Computed values

We ran r2SCAN+rVV10 on trigonal ordered K1.5Na0.5TeO3 (P-3) and found that its crystal density is 3.71 g cm⁻³, its energy above the lowest-energy combination of other phases is 22 meV/atom and its cohesive energy per atom is 3.82 eV/atom.

We ran r2SCAN+rVV10 on Cs6Tl2ScTe4F23 (P2/m) and found that its crystal density is 4.77 g cm⁻³ and its cohesive energy per atom is 3.86 eV/atom.

When Ba10CuB5N12 (C2/m) is calculated with r2SCAN+rVV10, the crystal density is 5.05 g cm⁻³, the energy above the lowest-energy combination of other phases is 22 meV/atom and the cohesive energy per atom is 5.24 eV/atom.

We ran r2SCAN+D4 on orthorhombic ClFNb2O11Ta3 (Cmcm) and found that its crystal density is 5.92 g cm⁻³, its energy above the lowest-energy combination of other phases is 78 meV/atom and its electronic DOS g(E_F) is 0.12 per eV per atom.

When Na3Ba2Ir6B6 (I4/mmm) is calculated with r2SCAN+rVV10, the crystal density is 8.12 g cm⁻³, the energy above the lowest-energy combination of other phases is 42 meV/atom, the cohesive energy per atom is 5.78 eV/atom and the electronic DOS g(E_F) is 0.24 per eV per atom.

When tetragonal FeO10TaTi3 (P42nm) is calculated with r2SCAN+U, the crystal density is 5.57 g cm⁻³ and the energy above the lowest-energy combination of other phases is 15 meV/atom.

We ran r²SCAN on GdY2Sc2ZrO12 (P1) and found that its crystal density is 5.40 g cm⁻³, its energy above the lowest-energy combination of other phases is 114 meV/atom and its cohesive energy per atom is 6.52 eV/atom.

When Lu3SeS (P4/nmm) is calculated with r2SCAN+D4, the crystal density is 9.26 g cm⁻³, the energy above the lowest-energy combination of other phases is 46 meV/atom and the electronic DOS g(E_F) is 0.39 per eV per atom.

When tetragonal Ag2MgSe4Sn (I-4) is calculated with r2SCAN+rVV10, the crystal density is 5.19 g cm⁻³, the energy above the lowest-energy combination of other phases is 19 meV/atom and the cohesive energy per atom is 3.37 eV/atom.

When tetragonal Ag5AlS4 (I-4) is calculated with r²SCAN, the crystal density is 5.81 g cm⁻³, the energy above the lowest-energy combination of other phases is -6 meV/atom and the cohesive energy per atom is 3.42 eV/atom.

We ran r²SCAN on orthorhombic CaGa (Pnma) and found that its crystal density is 3.49 g cm⁻³, its energy above the lowest-energy combination of other phases is 1 meV/atom, its cohesive energy per atom is 3.00 eV/atom and its electronic DOS g(E_F) is 0.55 per eV per atom.

We ran r²SCAN on orthorhombic Ba2HgO3 (Imm2) and found that its crystal density is 7.31 g cm⁻³, its energy above the lowest-energy combination of other phases is 93 meV/atom and its cohesive energy per atom is 4.17 eV/atom.

We ran r2SCAN+rVV10 on orthorhombic AgAlBe2Te4 (Pmn21) and found that its crystal density is 5.27 g cm⁻³ and its cohesive energy per atom is 3.48 eV/atom.

When trigonal Mo6N39Ti30W (P3) is calculated with r²SCAN, the crystal density is 6.16 g cm⁻³, the energy above the lowest-energy combination of other phases is 37 meV/atom, the cohesive energy per atom is 6.48 eV/atom and the electronic DOS g(E_F) is 0.35 per eV per atom.

We ran r²SCAN on tetragonal BaHfN5O3Ti5 (I4/mmm) and found that its crystal density is 6.47 g cm⁻³, its energy above the lowest-energy combination of other phases is 76 meV/atom, its cohesive energy per atom is 6.72 eV/atom and its electronic DOS g(E_F) is 0.24 per eV per atom.

When rhombohedral FOY (R-3m) is calculated with r²SCAN, the crystal density is 5.23 g cm⁻³, the energy above the lowest-energy combination of other phases is -27 meV/atom and the cohesive energy per atom is 6.81 eV/atom. In experiments on it, the density is 5.23 g/cm³ (rhombohedral, powder, X-ray density, X-ray diffraction).

We ran r²SCAN on monoclinic GeNd2O5 (P21/c) and found that its crystal density is 6.30 g cm⁻³ and its energy above the lowest-energy combination of other phases is -16 meV/atom. Experiment gives GeNd2O5 (phase not stated) a density of 6.55 g/cm³.

We ran r²SCAN on tetragonal CsGeRh (P4/nmm) and found that its crystal density is 4.58 g cm⁻³, its energy above the lowest-energy combination of other phases is -73 meV/atom, its cohesive energy per atom is 3.78 eV/atom and its electronic DOS g(E_F) is 0.39 per eV per atom.

We ran r²SCAN on cubic O4ScV2 (Fd-3m) and found that its crystal density is 4.44 g cm⁻³, its energy above the lowest-energy combination of other phases is 34 meV/atom, its cohesive energy per atom is 6.48 eV/atom and its electronic DOS g(E_F) is 0.15 per eV per atom.

When monoclinic N4Zr3 (C2/m) is calculated with r²SCAN, the crystal density is 5.75 g cm⁻³ and the cohesive energy per atom is 6.97 eV/atom. When N4Zr3 (phase not stated) is measured, the density is 5.9 g/cm³.

We ran r²SCAN on RuAsP (Pmn21) and found that its crystal density is 7.30 g cm⁻³, its energy above the lowest-energy combination of other phases is 6 meV/atom and its cohesive energy per atom is 4.75 eV/atom. When RuAsP (loellingite, Pnnm) is measured, the density is 7.41 g/cm³ (298 K).

We ran r²SCAN on orthorhombic Gd2O5Ti and found that its crystal density is 6.60 g cm⁻³, its energy above the lowest-energy combination of other phases is -33 meV/atom and its cohesive energy per atom is 7.03 eV/atom.

When Hf2Zr4Ru5Pt2 (P4/m) is calculated with r²SCAN, the crystal density is 11.87 g cm⁻³, the energy above the lowest-energy combination of other phases is 106 meV/atom, the cohesive energy per atom is 6.78 eV/atom and the electronic DOS g(E_F) is 0.32 per eV per atom.

We ran r²SCAN on triclinic CrN33O15TiZr30 (P1) and found that its crystal density is 5.69 g cm⁻³, its energy above the lowest-energy combination of other phases is 39 meV/atom and its cohesive energy per atom is 7.04 eV/atom.

We ran r²SCAN on RbRhTe2 (R-3m) and found that its crystal density is 6.24 g cm⁻³, its energy above the lowest-energy combination of other phases is 12 meV/atom and its cohesive energy per atom is 3.40 eV/atom.

When rhombohedral F6NiZn (R-3) is calculated with r2SCAN+rVV10, the crystal density is 4.61 g cm⁻³, the energy above the lowest-energy combination of other phases is -99 meV/atom and the cohesive energy per atom is 3.58 eV/atom.

When tetragonal Cu2Si (I4/mmm) is calculated with r²SCAN, the crystal density is 7.13 g cm⁻³, the energy above the lowest-energy combination of other phases is 120 meV/atom, the cohesive energy per atom is 4.10 eV/atom and the electronic DOS g(E_F) is 0.24 per eV per atom.

We ran r²SCAN on cubic Li2Pt3 (P4332) and found that its crystal density is 14.77 g cm⁻³, its energy above the lowest-energy combination of other phases is 77 meV/atom, its cohesive energy per atom is 4.55 eV/atom and its electronic DOS g(E_F) is 0.23 per eV per atom.

We ran r2SCAN+rVV10 on hexagonal F3MgTl (P63/mmc) and found that its crystal density is 6.89 g cm⁻³, its energy above the lowest-energy combination of other phases is 1 meV/atom and its cohesive energy per atom is 4.46 eV/atom.

When monoclinic Ni2O12Pt5 (P2/m) is calculated with r2SCAN+U, the crystal density is 9.21 g cm⁻³ and the energy above the lowest-energy combination of other phases is 82 meV/atom.

We ran r²SCAN on orthorhombic B2GeMo2 (Pmmn) and found that its crystal density is 7.67 g cm⁻³, its cohesive energy per atom is 5.75 eV/atom and its electronic DOS g(E_F) is 0.349 per eV per atom.

When trigonal AlGa2Pt2 (P-3m1) is calculated with r²SCAN, the crystal density is 11.44 g cm⁻³, the energy above the lowest-energy combination of other phases is 29 meV/atom, the cohesive energy per atom is 4.92 eV/atom and the electronic DOS g(E_F) is 0.18 per eV per atom.